{"compound": "Pt2AgZn2(100) surface", "space_group": "P4/mbm", "system": "11.0 Å film", "method": "HSEsol", "computed band gap [eV]": 0.0}
{"compound": "W2RuIr4Cu", "space_group": "P3m1", "method": "r2SCAN+SOC", "remark": "doubtful: it includes the strain energy of another functional's geometry", "formation energy [eV per atom]": -0.1}